[HSE06 fit to orders] Tl3MnO4 in P63, transition: Curie: mean-field TC from exchange constants fitted to HSE06 energies of magnetic configurations = 3 K, HSE06 Weiss constant from a fit to ordered spin states = 3 K